Calculated properties

At the r2SCAN+rVV10 level, Ce2CsCuS3Se (Cmcm, No. 63) shows a hole effective mass along a of 29 m₀. At the r2SCAN+rVV10 level, Cl6InKTl2 (R-3, No. 148) shows a hole eff. mass (ab plane) of 2.4 m₀ and a hole effective mass along c of 3.4 m₀. At the r2SCAN level, LiPaN2 (I41/amd) shows a hole eff. mass (ab plane) of 0.62 m₀ and a hole effective mass along c of 1.6 m₀. At the r2SCAN+rVV10 level, C10H10Br2Cu2N2 (P-1) shows a hole effective mass at 2 degrees from the crystallographic c direction of 2.7 m₀. At the r2SCAN+rVV10 level, ClH2I3La2 (P3m1, No. 156) shows a hole eff. mass (ab plane) of 1.5 m₀. According to r2SCAN+rVV10, Br8Cs6Pb (R-3, No. 148) has a hole eff. mass (ab plane) of 8.3 m₀. According to r2SCAN+rVV10, Tl2UGeTe4 (P2/m) has an effective mass of holes in the b direction of 0.39 m₀. At the r2SCAN level, ZnPdF4 (C2/c) shows a mh* (15° from a*) of 13 m₀ and a hole effective mass at 15 degrees from the crystallographic c direction of 16 m₀. At the r2SCAN+rVV10 level, Br5CaCuNa2 (Cmc2_1, No. 36) shows a hole effective mass along a of 1.5 m₀ and a hole effective mass along c of 4.8 m₀. According to r2SCAN+rVV10, Hg3GeTe2F6 (C2/m) has an effective mass of holes in the b direction of 0.87 m₀, an effective mass of holes at 11° to the ab-plane normal of 1.2 m₀ and a hole eff. mass (11° from a) of 1.9 m₀. According to r2SCAN+rVV10, KC2O4N5·2H2O (P1) has a hole eff. mass (3° from a) of 4.6 m₀ and an effective hole mass at 7 degrees from the direction perpendicular to the a–c plane of 27 m₀. At the r2SCAN+rVV10 level, O2Pd (Cmce, No. 64) shows a hole effective mass along a of 3.1 m₀, an effective mass of holes in the b direction of 3.9 m₀ and a hole effective mass along c of 6.5 m₀. At the r2SCAN level, TlAc(BO3)2 (C2/c) shows an effective mass of holes in the b direction of 1.9 m₀, a mh* (3° from a*) of 2.3 m₀ and a hole effective mass at 3 degrees from the crystallographic c direction of 18 m₀. According to r2SCAN+rVV10, C13H8N4S4 (C2/c) has an effective mass of holes in the b direction of 6.0 m₀, an effective mass of holes at 16° to the ab-plane normal of 7.3 m₀ and a hole eff. mass (16° from a) of 8.3 m₀. At the r2SCAN+rVV10 level, F4Rh (P2_1/c, No. 14) shows a hole effective mass along c of 7.9 m₀ and an effective mass of holes in the b direction of 15 m₀. According to r2SCAN+U, YbCoB5O10 (P21/c) has an effective mass of holes in the b direction of 28 m₀ and a hole effective mass at 9 degrees from the crystallographic c direction of 33 m₀.